1. SrScAgTe3 [P21/m], Cd substituting for Ag, 1 in 4: PET-MAD-S 1.6 (machine-learned potential) ΔE_sub -0.07 eV
2. ordered In0.6Al0.4P [C2/m, no. 12], point defect Zn_Al, sublattice concentration 1/6: GGA-PBEsol ΔE_sub 1.02 eV
3. HfPd9Sn2 [P4/mmm, no. 123], point defect Al_Sn, sublattice concentration 1/4: r²SCAN ΔE_sub -0.52 eV
4. MgPb7Se8 [P-1], Sn substituting for Pb (site 3 of 4), 1 in 14: r²SCAN ΔE_sub 0.55 eV
5. Ba5InAl5 [P-6m2, no. 187], point defect Cd_Al (4-fold site), sublattice concentration 1/15: r2SCAN+D3(BJ)-ATM (remark: doubtful: the cells may differ in a second way, such as a distortion that only some of them made, so their differences needn't come from the stated change) ΔE_sub 0.11 eV
6. HfPd5Al [P4/mmm, no. 123], point defect Pt_Pd (12-fold site), sublattice concentration 1/20: r²SCAN ΔE_sub -0.34 eV
7. CsCl-type TiRu, point defect Na_Ti, sublattice concentration 1/16: MACE-MPA-0 (machine-learned potential) ΔE_sub 3.72 eV
8. Al6C3N2 [R-3m, no. 166], point defect Te_N, sublattice concentration 1/8: MACE-MPA-0 (machine-learned potential) ΔE_sub 5.06 eV
9. Ti3VC2N2 [P4/mmm], W substituting for V, 1 in 4: GGA-PBEsol ΔE_sub 1.03 eV
10. CaZn11 [I41/amd], Cd substituting for Zn (site 1 of 3), 1 in 22: PET-OMat-S (machine-learned potential) ΔE_sub 0.06 eV
11. Ir3PtGe4 [Pm, no. 6], point defect Ru_Ir (site 1 of 3), sublattice concentration 1/12: GAM ΔE_sub 0.26 eV
12. β-PbO2 [P42/mnm], Al substituting for Pb, 1 in 8: MS2 (remark: doubtful: it includes the strain energy of another functional's geometry) ΔE_sub -3.18 eV
13. potassium hexachloroniobate(IV) [P4/mnc, no. 128], point defect Br_Cl (1-fold site), sublattice concentration 1/24: rMS-RPBEl (remark: doubtful: it includes the strain energy of another functional's geometry) ΔE_sub 0.41 eV
14. Ti2AlC [R3m, no. 160], vanadium replacing Ti (site 1 of 2), sublattice concentration 1/14: GGA-PBEsol ΔE_sub 0.37 eV
15. ScTiIr [P31m], Hf substituting for Ti, 1 in 9: BEEF-vdW (remark: doubtful: it includes the strain energy of another functional's geometry) ΔE_sub 0.09 eV
16. MnHfF6 [Fm-3m, no. 225], point defect Y_Hf, sublattice concentration 1/4: HSE (remark: doubtful: it includes the strain energy of another functional's geometry) ΔE_sub 1.93 eV
17. Ta2Nb7 [C2/m, no. 12], point defect W_Nb (site 1 of 4), sublattice concentration 1/28: MACE-MPA-0 (machine-learned potential) ΔE_sub -0.12 eV
18. Li2Ta2Se3S [P3m1], P substituting for Se (site 3 of 3), 1 in 12: r2SCAN+D3(BJ) ΔE_sub 0.78 eV
19. silica [P1, no. 1], point defect Pd_Si (site 2 of 4), sublattice concentration 1/8: HSE ΔE_sub 10.98 eV
20. Mg2Zn2S3Se [R3m, no. 160], point defect Ga_Zn (next to 4 S), sublattice concentration 1/8: LDA (remark: doubtful: it includes the strain energy of another functional's geometry) ΔE_sub 1.35 eV
21. W3Mo2Ge2Si8 [C2/m, no. 12], point defect In_Ge, sublattice concentration 1/6: r2SCAN+SOC (remark: doubtful: it includes the strain energy of another functional's geometry) ΔE_sub 1.53 eV
22. Y4InS2 [P21/m, no. 11], point defect Sn_In, sublattice concentration 1/4: r2SCAN+SOC (remark: doubtful: it includes the strain energy of another functional's geometry) ΔE_sub -0.48 eV
23. Mn2Fe9Co5 [P4/mmm, no. 123], point defect Au_Co (site 3 of 3), sublattice concentration 1/10: r²SCAN (remark: doubtful: it includes the strain energy of another functional's geometry) ΔE_sub 1.25 eV
24. HfPdZn4 [P6/mmm, no. 191], point defect Li_Zn, sublattice concentration 1/24: PET-OMat-S (machine-learned potential) ΔE_sub 0.13 eV
25. cesium hexafluorobromate [R-3m, no. 166], point defect Cl_Br, sublattice concentration 1/4: LDA (remark: doubtful: it includes the strain energy of another functional's geometry) ΔE_sub 2.09 eV
26. PdCu4In [F-43m, no. 216], point defect Ga_In, sublattice concentration 1/4: PET-MAD-S 1.6 (machine-learned potential) ΔE_sub 0.32 eV
27. ε-dititanium nitride, point defect In_Ti, sublattice concentration 1/16: vdW-DF3-opt1 (remark: doubtful: it includes the strain energy of another functional's geometry) ΔE_sub 3.84 eV
28. gallium(II) sulfide [R-3m, no. 166], point defect Ru_S, sublattice concentration 1/14: HSE (remark: doubtful: it includes the strain energy of another functional's geometry) ΔE_sub 4.30 eV
29. α-titanium [P63/mmc, no. 194], point defect Zn_Ti, sublattice concentration 1/36: PET-OMat-S (machine-learned potential) ΔE_sub -0.25 eV
30. ordered MnP0.25As0.75 [Pm, no. 6], point defect Ti_Mn (site 2 of 4), sublattice concentration 1/16: r²SCAN (remark: doubtful) ΔE_sub -1.16 eV
31. Li3ClI2 [Imm2, no. 44], point defect Se_I, sublattice concentration 1/10: GGA-PBEsol ΔE_sub 2.22 eV
32. BaSiP2O8 [C2/m, no. 12], point defect Sn_P, sublattice concentration 1/8: HSE ΔE_sub 7.84 eV